Computed values

r2SCAN predicts that In₃Ga₃As₅P (Cm) (remark: doubtful: it includes the strain energy of another functional's geometry) has a mixing energy relative to InGaAs₂ and InGaP₂ in the R3m structure of 9.845 meV per atom.